## bare Ru(0001), C atom (in C8H8O2Ru; bonded to H, 2 C and Ru; one of 4 alike) of reacted tricarbonyl(1,3-cyclohexadiene)ruthenium (split into C8H8O2Ru (on Ru) and CO (on Ru)), coverage 0.99 per nm²
PBEsol ΔSCF on r2SCAN+rVV10 geometries results
remark: its lab check passed, but had no case like this; other products may be lower; a charge-transfer final state, so the main line may lie higher
C 1s core-level binding energy (CLBE, Fermi-level reference, aligned to one measured peak): 284.12 eV

## BC_ad → B_ad + Cad on molybdenum (321)
harmonic transition-state theory on RPBE//rev-vdW-DF2 results
remark: only an estimate, as no saddle converged
log10 kf(200 °C) in s⁻¹: 3.7
log10 kf(300 °C) in s⁻¹: 5.3
log10 kf(400 °C) in s⁻¹: 6.5
log10 of the reverse reaction rate per site in s⁻¹ at unit coverages and 300 °C: 9.7

## AlN(0001), with NH2 on three in four of the top Al atoms and NH3 on the rest, reaction Ru(chd)(CO)3 → Ru(chd)(CO)2* + CO (Ru(chd)(CO)3 = tricarbonyl(1,3-cyclohexadiene)ruthenium), 1.00 nm² cell
rev-vdW-DF2//r2SCAN+rVV10 results
remark: r2SCAN+rVV10 missed its lab check on barriers; the polar slab has an unscreened field
reaction barrier from the adsorbed state: 2.13 eV
transition-state level, with the zero of energy at the separated reactants: 1.62 eV

## decomposition SiCl₃F* → SiCl₃* + F* over Si-terminated IrSi(011), indexed with b < a < c
RPBE//rev-vdW-DF2 results
remark: the path may rise further; only an estimate, as no saddle converged; further bonds break past the saddle; the reactant is unbound in this method, so this means little
activation energy from the adsorbed reactant: 1.06 eV

## β-Si3N4(0001) with 6.0 NH2 and 6.0 NH per nm², reaction N-SiH2I* + NH2 → N-SiH2(NH2)* + I (ligand's substitution by a radical; following N-H* + SiH2I2 → N-SiH2I* + HI; the grafted Si is bonded to one NH of the surface), 1.50 nm² cell
r2SCAN+rVV10 results
remark: not checked against measurements; no saddle was found
activation barrier (from the start of the path): 0.00 eV
overall ΔE‡ including the desorption step (greatest rise from any state to any that follows it): 0.47 eV

## clean TiN(100) surface, ordered monolayer of the phosphonic acid C8H19O3P (R-PO(OH)2 → RPO3* + H2, R = octyl), packing density 3.2 molecules/nm², 2 per supercell
r2SCAN+rVV10 on rev-vdW-DF2 geometries results
remark: this kind of calculation missed its lab check; such changes were mostly too negative
coating-induced work function change: 0.94 eV

## amorphous Al₂O₃ with 7.2 OH/nm², reaction [C2H5O]* + MoOCl4 → Cl* + [C2H5O]MoOCl3 at a full inhibitor layer of ethanol (bound by EtOH + OH* → C2H5O* + H2O; 5.4 per nm²), 1.11 nm² supercell
rev-vdW-DF2//r2SCAN+rVV10 results
remark: not checked against measurements; one patch of a glass that a learned potential made; the slab has a lower form
final-state energy with products adsorbed, relative to reactants at infinite separation: -0.61 eV
energy of the separated products relative to the separated reactants: -0.56 eV

## gas-phase reaction Ti(SiCl3)(NMe2)3 → Ti(NMe2)3 + SiCl3
ωB97M(2)//PBE0-D3(BJ) results
remark: not checked against measurements
enthalpy of bond dissociation at 298 K: 305.5 kJ/mol

## amorphous HfO₂ capped with amorphous La₂O₃, O atom (bonded to 1 Hf at 1.96 Å and 2 La at 2.42 to 2.44 Å; 1.5 Å into the amorphous La2O3 from the interface) in a stack
HSE06 ΔSCF results
remark: atoms' shifts narrowly missed their lab check; one small model of the interface
O 1s binding energy shift relative to the average inside the amorphous La₂O₃: 0.37 eV

## bond scission of adsorbed CH₃CH₂CH that gives CH₃CH₂C* and H* on iridium (211)
r2SCAN+rVV10//rev-vdW-DF2 results
remark: the same calculation in rev-vdW-DF2 missed its lab check
activation energy from the adsorbed reactant: 0.23 eV

## a-InGaZnO₄ cooled at a rate of 270 × 10¹² K/s, O atom (bonded to 1 Ga and 3 Zn; 3.59 Å from the defect) at interstitial H (charge -1; as a hydroxyl; nearest metals Zn at 2.5 Å, Ga at 2.8 Å, In at 2.9 Å, Zn at 3.0 Å and Ga at 3.1 Å)
HSE06 on r2SCAN geometries results
remark: such values missed their lab check; a learned potential made the glass; metals trap two of the electrons, and in HSE06 such forms are almost never as stable as charge +1; includes a lasting rearrangement of the glass
¹⁷O C_Q: -2.24 MHz

## bare, unpassivated (001) surface of the C54 polymorph of TiSi₂, surface Ti atom (bonded to H and 7 Si, and to C and Al of the adsorbate; 0.1 Å above the adsorbate-free surface's top heavy atom) beside intact adsorbed AlMe2(OiPr), surface concentration Γ = 0.64 nm⁻²
r2SCAN ΔSCF on r2SCAN+rVV10 geometries results
remark: its lab check passed, but had no case like this; the thin slab distorts; the surface is metastable, as it has a lower form; its calibration, in a metal, may not carry over; a bond of the surface opens
Ti 2p3/2 core-level binding energy (CLBE, Fermi-level reference, aligned to one measured peak): 453.91 eV

## hexagonal cadmium monosulfide [P6₃mc], I2 stacking fault on (0001)
LDA on r2SCAN geometries results
fault energy per unit area: 4.6 mJ/m²

## gaseous MnMe(CO)2⁻, quartet, anion of: dicarbonyl(methyl)manganese
r2SCAN-D4//ωB97X-D3(BJ) results
remark: the doublet is spin-contaminated, so the true gap may differ much
electronic energy of the doublet relative to the quartet: 0.05 eV

## HF-promoted Si–N hydrolysis of the silicon nitride model cluster Si(NH₂)₂F-NHSiH₃ in water, 3 added explicit waters, c(etchant) = 1 mol/L, along the associative path
ωB97M-V/SMD//B3LYP-D4 results
remark: this method missed its lab check
free energy of the pre-reaction complex with respect to the isolated reactants at 25 °C: 16.7 kJ/mol
Gibbs free energy of the first transition state (Si-O bond formation) relative to the separated reactants at 25 °C: 28.9 kJ/mol
G_rel of the 1st intermediate (adduct, T = 25 °C, referenced to separated reactants): -2.1 kJ/mol
free energy at 25 °C of the second activated complex (3 hydrogen transfers) relative to the sum of the individual reactant free energies: 24.7 kJ/mol
G(INT2, adduct) − G(separated reactants) at 25 °C: -19.3 kJ/mol
Gibbs energy ΔG of transition state 3 (involving 2 hydrogen transfers) at 25 °C referenced to the reactants at infinite separation: -6.5 kJ/mol

## SiH₃SiH₂SiH₂* on Ni/Si-terminated NiSi(111) with Si* preadsorbed at 2.6 nm⁻², surface cell area 1.16 nm²
rev-vdW-DF2 results
total net Bader charge summed over the adsorbate atoms: 0.11 e
ΔWF on adsorption: -0.18 eV
highest-frequency harmonic mode of the adsorbate: 2152 cm⁻¹